Computed values

When Nᵢ-Nᵢ in monoclinic HfO₂ (space group #14) (q = -1, point group C_i) is calculated with HSE06 at r²SCAN's lattice, the nitrogen–nitrogen bond distance in the defect centre is 1.146 Å. When an N atom (in N2; bonded to N) of reacted N2O (split into N2 (on Ir) and O (on Ir)) on Ir(111), with a quarter layer of O in fcc hollows (2×2) (coverage 0.98 per nm²) is calculated with r²SCAN+rVV10 (remark: other products may be lower), the d(N–N) is 1.11 Å and the height relative to the topmost heavy atom of the surface before adsorption is 1.9 Å. When the Nᵢ defect in beta-Si₃N₄ (charge state 0, C1 symmetry, close to Cs) is calculated with HSE06 at r²SCAN's lattice, the nitrogen–nitrogen bond distance in the defect centre is 1.306 Å. When Nᵢ-Nᵢ in GaN (Cs-symmetric defect, net charge +2) is calculated with r²SCAN (remark: the defect has a further local mode, which wasn't calculated), the minimum N-N bond distance at the defect site is 1.279 Å and the net μ_spin is 0 μB. When an N atom (bonded to N; one of 2 alike) of gaseous nitrogen (N2) (molecule in isolation) is calculated with r²SCAN+rVV10, the d(N–N) is 1.09 Å.